Relaxed structures from a DFT study of Ta on Ag's site at the 1/2⟨110⟩ edge dislocation in Ag (Fm-3m)

They can include metastable forms and reference structures, such as a clean host or a free molecule. Learned potentials proposed many of the starting structures, and made any amorphous part.

The defect in the dipole's cell (Ag743Ta), relaxed in PBEsol with the first 502 atoms held:
744
Lattice="44.7243 0 0 0.0742 28.0606 2.4825 0 0 9.93" pbc="T T T"
Ag 17.828 1.309 0.727
Ag 14.84 1.382 0.706
Ag 21.371 8.113 0.733
Ag 26.768 0.944 0.816
Ag 29.738 0.881 0.825
Ag 32.713 0.858 0.827
Ag 35.686 0.871 0.828
Ag 38.652 0.923 0.821
Ag 41.619 1.02 0.801
Ag 23.794 1.052 0.793
Ag 20.813 1.187 0.76
Ag 2.205 8.219 0.763
Ag 18.615 8.267 0.823
Ag 4.942 8.344 0.886
Ag 15.89 8.344 0.969
Ag 7.666 8.354 1.034
Ag 10.408 8.318 1.119
Ag 13.159 8.323 1.093
Ag 7.291 3.689 1.427
Ag 10.323 3.689 1.405
Ag 13.361 3.683 1.412
Ag 16.388 3.652 1.448
Ag 22.384 3.413 1.539
Ag 1.283 3.509 1.516
Ag 19.396 3.549 1.497
Ag 4.277 3.631 1.471
Ag 28.517 10.221 1.529
Ag 31.339 10.193 1.513
Ag 34.165 10.188 1.512
Ag 36.99 10.206 1.524
Ag 39.812 10.262 1.542
Ag 28.304 3.215 1.581
Ag 31.247 3.175 1.585
Ag 34.188 3.17 1.587
Ag 37.128 3.201 1.586
Ag 25.353 3.294 1.567
Ag 40.073 3.27 1.574
Ag 43.03 3.377 1.551
Ag 25.702 10.288 1.553
Ag 22.903 10.407 1.585
Ag 42.62 10.367 1.566
Ag 20.121 10.562 1.635
Ag 39.712 17.345 1.584
Ag 25.831 17.373 1.585
Ag 17.342 10.686 1.708
Ag 23.053 17.515 1.652
Ag 20.268 17.665 1.696
Ag 17.464 17.769 1.726
Ag 14.562 10.723 1.789
Ag 8.808 5.973 2.09
Ag 11.844 5.965 2.076
Ag 14.892 5.957 2.115
Ag 32.773 19.72 2.148
Ag 17.975 5.896 2.209
Ag 5.738 5.956 2.161
Ag 30.025 19.703 2.204
Ag 35.52 19.691 2.205
Ag 41.464 5.625 2.344
Ag 23.972 5.651 2.331
Ag 44.409 5.737 2.311
Ag 21.005 5.773 2.288
Ag 2.676 5.865 2.253
Ag 32.761 12.556 2.338
Ag 27.299 19.698 2.344
Ag 38.246 19.675 2.345
Ag 29.819 5.511 2.363
Ag 32.726 5.492 2.366
Ag 35.631 5.503 2.367
Ag 38.542 5.545 2.361
Ag 26.904 5.562 2.354
Ag 27.154 12.611 2.386
Ag 29.958 12.569 2.353
Ag 35.565 12.558 2.35
Ag 38.371 12.588 2.378
Ag 24.356 12.707 2.422
Ag 41.173 12.672 2.41
Ag 21.567 12.853 2.458
Ag 18.78 12.996 2.5
Ag 24.57 19.807 2.48
Ag 40.269 26.726 2.541
Ag 25.29 26.754 2.535
Ag 22.306 26.885 2.501
Ag 19.326 27.015 2.471
Ag 16.354 27.112 2.452
Ag 15.985 13.076 2.55
Ag 21.801 19.961 2.551
Ag 18.983 20.08 2.573
Ag 31.277 26.631 2.572
Ag 34.289 26.625 2.573
Ag 37.287 26.649 2.564
Ag 28.276 26.666 2.561
Ag 19.32 1.252 3.226
Ag 13.339 1.399 3.183
Ag 16.335 1.353 3.197
Ag 31.307 7.837 3.17
Ag 34.17 7.833 3.171
Ag 25.595 7.933 3.179
Ag 28.447 7.867 3.174
Ag 37.033 7.854 3.174
Ag 39.893 7.911 3.177
Ag 22.768 8.042 3.195
Ag 42.737 8.008 3.181
Ag 0.821 8.142 3.21
Ag 28.582 14.949 3.192
Ag 31.373 14.935 3.154
Ag 34.161 14.929 3.153
Ag 36.953 14.933 3.188
Ag 25.787 15.014 3.243
Ag 39.749 14.986 3.238
Ag 28.253 0.907 3.305
Ag 31.225 0.865 3.309
Ag 34.2 0.86 3.31
Ag 37.169 0.891 3.308
Ag 25.282 0.993 3.289
Ag 40.134 0.966 3.295
Ag 22.304 1.118 3.26
Ag 43.105 1.082 3.269
Ag 19.987 8.192 3.252
Ag 3.578 8.291 3.299
Ag 22.998 15.146 3.287
Ag 20.211 15.298 3.324
Ag 17.251 8.322 3.375
Ag 6.304 8.363 3.445
Ag 17.415 15.407 3.36
Ag 20.63 22.358 3.43
Ag 17.692 22.455 3.404
Ag 14.527 8.338 3.522
Ag 23.609 22.231 3.481
Ag 9.034 8.334 3.572
Ag 11.785 8.315 3.603
Ag 26.657 22.117 3.568
Ag 38.895 22.092 3.571
Ag 29.737 22.073 3.653
Ag 32.779 22.068 3.678
Ag 35.819 22.06 3.653
Ag 5.781 3.67 3.93
Ag 8.806 3.692 3.894
Ag 11.843 3.686 3.887
Ag 14.876 3.675 3.91
Ag 32.771 17.316 3.92
Ag 35.542 17.3 3.949
Ag 23.871 3.349 4.037
Ag 41.549 3.32 4.047
Ag 44.516 3.442 4.017
Ag 20.892 3.481 4.002
Ag 2.778 3.575 3.977
Ag 17.894 3.609 3.955
Ag 27.108 10.249 4.022
Ag 29.928 10.204 4.002
Ag 32.752 10.188 3.993
Ag 35.578 10.193 3.999
Ag 38.402 10.228 4.015
Ag 24.3 10.341 4.05
Ag 41.218 10.309 4.035
Ag 27.222 17.332 4.026
Ag 30.001 17.311 3.951
Ag 38.321 17.31 4.025
Ag 26.83 3.249 4.058
Ag 29.776 3.19 4.066
Ag 32.718 3.168 4.068
Ag 35.658 3.181 4.069
Ag 38.599 3.23 4.064
Ag 44.016 10.436 4.065
Ag 21.511 10.482 4.09
Ag 24.442 17.438 4.104
Ag 18.733 10.634 4.151
Ag 15.952 10.715 4.233
Ag 21.663 17.594 4.159
Ag 18.868 17.723 4.195
Ag 22.225 24.591 4.223
Ag 19.252 24.716 4.192
Ag 13.175 10.72 4.3
Ag 31.262 24.349 4.346
Ag 34.299 24.343 4.347
Ag 28.23 24.369 4.316
Ag 37.328 24.352 4.319
Ag 25.218 24.456 4.268
Ag 16.433 5.937 4.64
Ag 7.278 5.972 4.6
Ag 10.327 5.968 4.559
Ag 13.363 5.963 4.571
Ag 31.397 19.716 4.645
Ag 34.149 19.71 4.645
Ag 19.499 5.839 4.736
Ag 4.199 5.92 4.693
Ag 28.363 5.532 4.842
Ag 31.273 5.498 4.847
Ag 34.178 5.494 4.849
Ag 37.086 5.52 4.848
Ag 25.441 5.602 4.827
Ag 40.001 5.581 4.837
Ag 22.495 5.708 4.795
Ag 42.932 5.678 4.812
Ag 1.173 5.801 4.769
Ag 31.359 12.56 4.825
Ag 34.163 12.555 4.823
Ag 36.968 12.568 4.845
Ag 28.661 19.69 4.751
Ag 36.885 19.673 4.752
Ag 28.556 12.584 4.85
Ag 39.773 12.623 4.877
Ag 25.754 12.651 4.886
Ag 22.96 12.776 4.922
Ag 25.937 19.738 4.901
Ag 17.839 27.069 4.942
Ag 20.174 12.93 4.96
Ag 17.383 13.045 5.007
Ag 23.192 19.886 5.006
Ag 20.397 20.026 5.048
Ag 26.782 26.703 5.033
Ag 38.779 26.68 5.037
Ag 23.798 26.817 5.001
Ag 20.815 26.952 4.968
Ag 29.774 26.643 5.051
Ag 32.783 26.625 5.056
Ag 35.791 26.632 5.053
Ag 32.767 14.932 5.63
Ag 35.556 14.927 5.65
Ag 20.813 1.187 5.725
Ag 17.828 1.309 5.692
Ag 14.84 1.382 5.671
Ag 29.877 7.848 5.654
Ag 32.739 7.832 5.652
Ag 35.602 7.84 5.655
Ag 27.019 7.895 5.659
Ag 38.464 7.878 5.658
Ag 24.177 7.982 5.667
Ag 41.318 7.954 5.66
Ag 21.371 8.113 5.698
Ag 44.147 8.07 5.673
Ag 2.206 8.219 5.728
Ag 29.979 14.938 5.652
Ag 38.352 14.95 5.695
Ag 27.184 14.973 5.7
Ag 24.391 15.073 5.749
Ag 26.768 0.944 5.781
Ag 29.738 0.881 5.79
Ag 32.713 0.858 5.792
Ag 35.686 0.87 5.793
Ag 38.651 0.923 5.786
Ag 41.619 1.02 5.766
Ag 23.794 1.052 5.758
Ag 18.615 8.267 5.788
Ag 21.605 15.224 5.789
Ag 18.814 15.36 5.824
Ag 4.942 8.344 5.851
Ag 15.89 8.344 5.934
Ag 22.113 22.297 5.934
Ag 19.157 22.411 5.897
Ag 7.666 8.354 5.999
Ag 25.123 22.168 6.002
Ag 10.408 8.318 6.084
Ag 13.159 8.323 6.058
Ag 28.201 22.086 6.099
Ag 37.353 22.067 6.1
Ag 31.261 22.07 6.155
Ag 34.295 22.064 6.155
Ag 4.277 3.631 6.436
Ag 7.291 3.689 6.392
Ag 10.324 3.689 6.37
Ag 13.361 3.683 6.378
Ag 16.388 3.652 6.413
Ag 31.386 17.315 6.411
Ag 34.156 17.31 6.41
Ag 28.304 3.215 6.546
Ag 25.353 3.294 6.532
Ag 40.073 3.27 6.54
Ag 22.384 3.413 6.504
Ag 43.03 3.377 6.516
Ag 1.283 3.509 6.481
Ag 19.396 3.549 6.462
Ag 28.517 10.221 6.494
Ag 31.34 10.193 6.478
Ag 34.165 10.188 6.477
Ag 36.99 10.206 6.489
Ag 25.702 10.289 6.518
Ag 39.812 10.262 6.507
Ag 42.62 10.367 6.531
Ag 28.612 17.314 6.467
Ag 36.931 17.296 6.466
Ag 39.712 17.345 6.549
Ag 25.831 17.373 6.55
Ag 31.247 3.175 6.55
Ag 34.188 3.17 6.552
Ag 37.128 3.201 6.55
Ag 22.903 10.407 6.55
Ag 20.121 10.562 6.6
Ag 23.053 17.515 6.617
Ag 17.343 10.687 6.673
Ag 20.268 17.665 6.661
Ag 17.464 17.769 6.691
Ag 23.719 24.522 6.727
Ag 20.736 24.657 6.689
Ag 17.773 24.765 6.664
Ag 14.563 10.723 6.754
Ag 32.781 24.347 6.833
Ag 35.816 24.342 6.819
Ag 26.722 24.403 6.775
Ag 29.744 24.354 6.817
Ag 38.835 24.379 6.779
Ag 11.843 5.965 7.041
Ag 5.738 5.956 7.126
Ag 8.807 5.973 7.055
Ag 14.893 5.957 7.08
Ag 32.773 19.72 7.113
Ag 2.676 5.865 7.218
Ag 17.974 5.896 7.174
Ag 30.026 19.703 7.169
Ag 35.52 19.691 7.17
Ag 29.819 5.511 7.328
Ag 32.726 5.492 7.331
Ag 35.631 5.503 7.332
Ag 38.542 5.546 7.326
Ag 26.904 5.562 7.319
Ag 41.464 5.625 7.309
Ag 23.972 5.651 7.296
Ag 44.409 5.737 7.276
Ag 21.005 5.773 7.252
Ag 29.958 12.569 7.318
Ag 32.761 12.556 7.303
Ag 35.565 12.558 7.314
Ag 38.371 12.589 7.343
Ag 27.299 19.698 7.309
Ag 38.246 19.675 7.31
Ag 27.154 12.611 7.351
Ag 24.356 12.707 7.386
Ag 41.173 12.673 7.375
Ag 21.567 12.853 7.423
Ag 24.57 19.807 7.445
Ag 19.326 27.015 7.436
Ag 16.354 27.112 7.416
Ag 18.78 12.996 7.465
Ag 15.985 13.076 7.515
Ag 21.801 19.961 7.516
Ag 18.983 20.08 7.538
Ag 31.277 26.631 7.537
Ag 34.289 26.625 7.538
Ag 37.287 26.649 7.529
Ag 28.276 26.666 7.526
Ag 40.269 26.726 7.506
Ag 25.29 26.754 7.5
Ag 22.306 26.885 7.466
Ag 13.339 1.398 8.148
Ag 31.307 7.837 8.135
Ag 34.17 7.833 8.136
Ag 25.595 7.933 8.144
Ag 28.447 7.867 8.139
Ag 37.033 7.854 8.139
Ag 39.893 7.911 8.141
Ag 42.737 8.008 8.146
Ag 31.374 14.934 8.119
Ag 34.161 14.929 8.118
Ag 22.304 1.118 8.225
Ag 43.105 1.082 8.234
Ag 19.32 1.252 8.191
Ag 16.335 1.353 8.162
Ag 22.768 8.043 8.16
Ag 0.821 8.142 8.175
Ag 19.987 8.192 8.217
Ag 28.582 14.949 8.157
Ag 36.954 14.932 8.153
Ag 25.787 15.014 8.208
Ag 39.749 14.986 8.203
Ag 28.253 0.907 8.27
Ag 31.225 0.865 8.274
Ag 34.2 0.86 8.275
Ag 37.169 0.891 8.273
Ag 25.282 0.993 8.254
Ag 40.134 0.966 8.26
Ag 3.578 8.291 8.264
Ag 17.251 8.322 8.34
Ag 22.998 15.146 8.252
Ag 20.211 15.298 8.289
Ag 17.414 15.407 8.325
Ag 6.304 8.363 8.41
Ag 23.609 22.231 8.445
Ag 20.63 22.358 8.395
Ag 17.692 22.455 8.369
Ag 9.034 8.333 8.537
Ag 14.527 8.338 8.487
Ag 26.657 22.117 8.533
Ag 38.895 22.092 8.536
Ag 11.785 8.315 8.568
Ag 29.736 22.073 8.618
Ag 32.778 22.068 8.644
Ag 35.819 22.06 8.618
Ag 2.778 3.575 8.942
Ag 17.894 3.609 8.92
Ag 5.782 3.67 8.895
Ag 8.805 3.692 8.86
Ag 11.843 3.686 8.852
Ag 14.877 3.675 8.874
Ag 30 17.311 8.915
Ag 32.771 17.316 8.884
Ag 35.542 17.3 8.913
Ag 26.83 3.249 9.023
Ag 29.776 3.19 9.031
Ag 32.718 3.168 9.033
Ag 35.658 3.181 9.034
Ag 38.599 3.23 9.029
Ag 23.871 3.349 9.002
Ag 41.55 3.319 9.012
Ag 44.516 3.442 8.982
Ag 20.893 3.481 8.967
Ag 27.108 10.249 8.987
Ag 29.928 10.204 8.967
Ag 32.752 10.188 8.958
Ag 35.578 10.193 8.964
Ag 38.402 10.228 8.98
Ag 24.3 10.341 9.015
Ag 41.218 10.309 9
Ag 44.016 10.436 9.03
Ag 27.222 17.332 8.99
Ag 38.321 17.309 8.989
Ag 21.51 10.483 9.055
Ag 18.732 10.634 9.116
Ag 24.442 17.438 9.068
Ag 21.663 17.594 9.123
Ag 15.952 10.715 9.198
Ag 18.868 17.723 9.159
Ag 25.218 24.456 9.233
Ag 22.225 24.591 9.188
Ag 19.252 24.716 9.157
Ag 13.175 10.721 9.265
Ag 31.262 24.349 9.311
Ag 34.3 24.343 9.312
Ag 28.231 24.369 9.281
Ag 37.328 24.352 9.284
Ag 10.328 5.968 9.524
Ag 13.363 5.963 9.535
Ag 16.434 5.937 9.606
Ag 7.278 5.973 9.566
Ag 31.397 19.716 9.609
Ag 34.149 19.71 9.609
Ag 1.173 5.801 9.734
Ag 19.5 5.839 9.701
Ag 4.199 5.92 9.658
Ag 28.661 19.69 9.715
Ag 36.885 19.673 9.716
Ag 28.363 5.532 9.807
Ag 31.273 5.498 9.812
Ag 34.178 5.494 9.814
Ag 37.086 5.52 9.813
Ag 25.441 5.602 9.792
Ag 40.001 5.581 9.802
Ag 22.495 5.708 9.76
Ag 42.932 5.678 9.777
Ag 28.556 12.584 9.816
Ag 31.36 12.56 9.79
Ag 34.163 12.555 9.788
Ag 36.968 12.568 9.81
Ag 39.773 12.623 9.842
Ag 25.754 12.651 9.851
Ag 22.961 12.776 9.887
Ag 20.174 12.93 9.925
Ag 25.937 19.739 9.865
Ag 20.815 26.952 9.932
Ag 17.839 27.069 9.906
Ag 17.383 13.045 9.972
Ag 23.192 19.886 9.97
Ag 20.397 20.026 10.012
Ag 29.774 26.643 10.015
Ag 32.783 26.625 10.02
Ag 35.791 26.632 10.017
Ag 26.782 26.703 9.997
Ag 38.779 26.68 10.001
Ag 23.798 26.817 9.965
Ag 29.877 7.848 10.619
Ag 32.739 7.832 10.617
Ag 35.602 7.84 10.62
Ag 27.019 7.895 10.624
Ag 38.464 7.878 10.623
Ag 24.177 7.982 10.632
Ag 41.318 7.954 10.625
Ag 44.147 8.07 10.638
Ag 29.979 14.938 10.616
Ag 32.767 14.932 10.595
Ag 35.557 14.928 10.613
Ag 38.352 14.95 10.66
Ag 27.184 14.973 10.664
Ag 24.391 15.073 10.713
Ag 21.605 15.224 10.753
Ag 18.814 15.36 10.788
Ag 22.113 22.297 10.898
Ag 19.158 22.411 10.861
Ag 25.123 22.168 10.966
Ag 28.2 22.085 11.064
Ag 31.261 22.07 11.119
Ag 34.295 22.064 11.119
Ag 37.354 22.067 11.065
Ag 28.612 17.314 11.432
Ag 31.387 17.315 11.375
Ag 34.156 17.31 11.374
Ag 36.93 17.296 11.43
Ag 17.773 24.765 11.628
Ag 26.722 24.403 11.739
Ag 38.835 24.379 11.743
Ag 23.719 24.522 11.691
Ag 20.736 24.657 11.653
Ag 32.781 24.346 11.797
Ag 35.816 24.342 11.783
Ag 29.744 24.354 11.781
Ag 2.853 1.277 0.739
Ag 5.831 1.373 0.711
Ag 8.821 1.406 0.699
Ag 11.836 1.409 0.7
Ag 44.592 1.151 0.773
Ag 0.684 10.511 1.604
Ag 3.463 10.661 1.667
Ag 6.243 10.734 1.748
Ag 42.488 17.479 1.653
Ag 0.549 17.631 1.697
Ag 3.347 17.742 1.726
Ag 6.17 17.828 1.733
Ag 14.647 17.823 1.748
Ag 9.019 10.732 1.816
Ag 11.79 10.716 1.832
Ag 9.003 17.838 1.759
Ag 11.823 17.844 1.76
Ag 43.965 12.809 2.443
Ag 7.436 27.15 2.445
Ag 10.412 27.182 2.445
Ag 13.383 27.162 2.446
Ag 2.026 12.958 2.48
Ag 4.818 13.069 2.527
Ag 40.978 19.775 2.482
Ag 43.25 26.847 2.509
Ag 1.499 26.986 2.48
Ag 4.474 27.085 2.456
Ag 7.613 13.108 2.576
Ag 10.404 13.102 2.603
Ag 13.191 13.099 2.594
Ag 43.747 19.926 2.558
Ag 1.838 20.053 2.568
Ag 4.695 20.142 2.571
Ag 7.542 20.19 2.573
Ag 10.414 20.203 2.577
Ag 13.274 20.192 2.586
Ag 16.134 20.155 2.579
Ag 1.36 1.218 3.239
Ag 4.341 1.33 3.209
Ag 7.324 1.395 3.189
Ag 10.328 1.412 3.181
Ag 42.54 15.107 3.281
Ag 0.603 15.262 3.317
Ag 3.396 15.384 3.351
Ag 6.198 15.454 3.386
Ag 9.003 15.477 3.408
Ag 11.805 15.478 3.413
Ag 14.612 15.459 3.394
Ag 0.195 22.325 3.435
Ag 3.135 22.43 3.407
Ag 6.052 22.508 3.401
Ag 8.96 22.536 3.391
Ag 11.868 22.54 3.389
Ag 14.775 22.515 3.391
Ag 41.941 22.198 3.485
Ag 2.074 10.59 4.116
Ag 41.101 17.404 4.104
Ag 4.852 10.708 4.187
Ag 43.879 17.556 4.16
Ag 1.948 17.695 4.196
Ag 4.76 17.791 4.211
Ag 7.583 17.837 4.229
Ag 10.409 17.847 4.244
Ag 13.235 17.836 4.238
Ag 16.057 17.801 4.221
Ag 43.329 24.555 4.231
Ag 1.576 24.683 4.195
Ag 4.529 24.783 4.179
Ag 7.473 24.844 4.171
Ag 16.298 24.805 4.174
Ag 10.412 24.865 4.166
Ag 13.353 24.853 4.171
Ag 7.633 10.737 4.269
Ag 10.405 10.72 4.315
Ag 40.338 24.427 4.272
Ag 42.57 12.735 4.908
Ag 0.634 12.888 4.943
Ag 39.61 19.711 4.902
Ag 2.988 27.042 4.949
Ag 5.954 27.132 4.928
Ag 14.869 27.143 4.93
Ag 8.922 27.172 4.927
Ag 11.894 27.172 4.928
Ag 3.421 13.02 4.986
Ag 6.216 13.088 5.037
Ag 42.355 19.851 5.01
Ag 41.759 26.784 5.008
Ag 44.741 26.914 4.976
Ag 9.009 13.105 5.077
Ag 11.797 13.104 5.086
Ag 14.588 13.091 5.057
Ag 0.428 19.993 5.052
Ag 3.255 20.1 5.06
Ag 17.56 20.122 5.059
Ag 6.118 20.168 5.062
Ag 8.987 20.198 5.065
Ag 11.84 20.2 5.067
Ag 14.705 20.178 5.064
Ag 44.594 1.149 5.737
Ag 2.853 1.275 5.705
Ag 5.831 1.37 5.678
Ag 8.821 1.405 5.666
Ag 11.835 1.408 5.664
Ag 41.146 15.038 5.743
Ag 43.933 15.183 5.782
Ag 1.997 15.328 5.818
Ag 4.796 15.429 5.847
Ag 16.013 15.439 5.86
Ag 7.601 15.472 5.877
Ag 10.406 15.479 5.899
Ag 13.21 15.47 5.888
Ag 43.437 22.262 5.939
Ag 1.669 22.38 5.899
Ag 4.595 22.468 5.884
Ag 7.507 22.521 5.877
Ag 10.413 22.541 5.869
Ag 13.321 22.531 5.872
Ag 16.232 22.489 5.878
Ag 40.427 22.137 6.006
Ag 0.684 10.511 6.568
Ag 3.464 10.659 6.632
Ag 42.49 17.478 6.618
Ag 6.002 24.819 6.649
Ag 6.243 10.731 6.715
Ag 0.548 17.63 6.662
Ag 3.353 17.748 6.686
Ag 6.171 17.809 6.699
Ag 8.996 17.843 6.72
Ag 11.824 17.843 6.725
Ag 14.647 17.822 6.714
Ag 41.835 24.488 6.732
Ag 0.096 24.62 6.695
Ag 3.055 24.739 6.668
Ag 14.825 24.833 6.654
Ag 8.942 24.86 6.65
Ag 11.88 24.861 6.651
Ag 9.019 10.73 6.781
Ag 11.791 10.716 6.796
Ag 43.964 12.809 7.407
Ag 2.024 12.954 7.445
Ag 40.978 19.775 7.448
Ag 1.503 26.982 7.445
Ag 4.474 27.086 7.42
Ag 7.436 27.15 7.41
Ag 10.408 27.177 7.41
Ag 13.382 27.162 7.41
Ag 4.819 13.069 7.491
Ag 7.613 13.108 7.54
Ag 43.747 19.925 7.517
Ag 1.838 20.051 7.548
Ag 13.273 20.192 7.545
Ag 16.133 20.155 7.545
Ag 43.251 26.848 7.473
Ag 10.407 13.097 7.569
Ag 13.192 13.1 7.559
Ag 4.694 20.137 7.551
Ag 7.541 20.185 7.553
Ag 10.414 20.201 7.557
Ag 10.325 1.409 8.144
Ag 1.362 1.214 8.202
Ag 4.341 1.329 8.173
Ag 7.324 1.393 8.153
Ag 42.541 15.108 8.246
Ag 0.602 15.259 8.283
Ag 3.394 15.381 8.313
Ag 6.198 15.457 8.348
Ag 9.005 15.474 8.372
Ag 11.807 15.476 8.379
Ag 14.61 15.46 8.359
Ag 41.943 22.198 8.448
Ag 0.197 22.324 8.4
Ag 3.126 22.435 8.369
Ag 6.054 22.488 8.368
Ag 8.968 22.541 8.35
Ag 11.866 22.539 8.354
Ag 14.775 22.514 8.357
Ag 2.074 10.59 9.081
Ag 41.103 17.404 9.069
Ag 43.882 17.558 9.127
Ag 4.532 24.779 9.14
Ag 7.471 24.839 9.132
Ag 16.298 24.805 9.14
Ag 10.413 24.867 9.135
Ag 13.355 24.853 9.132
Ag 4.853 10.71 9.153
Ag 7.633 10.739 9.234
Ag 1.951 17.695 9.157
Ag 4.764 17.798 9.179
Ag 7.579 17.846 9.198
Ag 10.407 17.846 9.206
Ag 13.232 17.837 9.205
Ag 16.055 17.801 9.185
Ag 40.337 24.427 9.238
Ag 43.327 24.556 9.193
Ag 1.575 24.685 9.165
Ag 10.405 10.721 9.28
Ag 42.57 12.735 9.873
Ag 0.633 12.885 9.908
Ag 3.422 13.024 9.95
Ag 39.605 19.709 9.867
Ag 44.739 26.917 9.94
Ag 2.992 27.036 9.914
Ag 5.955 27.126 9.895
Ag 14.87 27.143 9.894
Ag 8.919 27.166 9.892
Ag 11.896 27.174 9.892
Ag 6.216 13.094 10
Ag 9.008 13.109 10.041
Ag 14.589 13.091 10.022
Ag 42.349 19.851 9.974
Ag 0.414 19.994 10.017
Ag 3.27 20.1 10.025
Ag 17.564 20.122 10.024
Ta 6.117 20.165 10.026
Ag 8.97 20.198 10.03
Ag 11.854 20.2 10.032
Ag 14.71 20.178 10.029
Ag 41.758 26.784 9.972
Ag 11.798 13.1 10.052
Ag 41.146 15.038 10.707
Ag 43.932 15.183 10.749
Ag 1.997 15.327 10.78
Ag 4.797 15.432 10.814
Ag 16.014 15.439 10.824
Ag 7.6 15.476 10.845
Ag 4.603 22.459 10.843
Ag 7.502 22.513 10.838
Ag 10.412 22.542 10.838
Ag 13.318 22.53 10.836
Ag 16.231 22.489 10.843
Ag 10.406 15.477 10.86
Ag 13.21 15.469 10.856
Ag 43.438 22.262 10.902
Ag 1.67 22.382 10.867
Ag 40.428 22.137 10.969
Ag 3.053 24.741 11.634
Ag 6.002 24.816 11.617
Ag 14.823 24.833 11.618
Ag 8.945 24.864 11.617
Ag 11.882 24.863 11.615
Ag 41.837 24.487 11.697
Ag 0.093 24.622 11.659
